DFT results

We ran optB88-vdW on Ta3NbC4 (Pm-3m) and found that its DOS near E$_F$ (about ±0.4 eV) is 0.335 states/eV per atom.

When the rhombohedral CoPd (11$\bar{2}$0) surface (R$\bar{3}$m, no. 166) (thickness t = 7.9 Å) is calculated with DFT (PBEsol), the mean nearest-neighbour (NN) spacing is 2.474 Å, the separation of the film's two opposite outermost atomic planes is 6.714 Å and the shortest interatomic contact is 2.357 Å.